Computed values

compound	symmetry	case	theory	V–N distance to the 2 nearest N neighbors [angstrom]	V–N bond-stretching stiffness for each of the 2 N atoms closest to V [eV/Å²]	d(V–N) for the 3rd–4th nearest N atoms [angstrom]	spring constant for stretching between vanadium and the 3rd to 4th closest nitrogen atoms [eV/Å²]
beta-silicon nitride	P6₃/m, #176	substitutional vanadium on the Si site, q = +1	PBEsol	1.80	20.2	1.81	18.6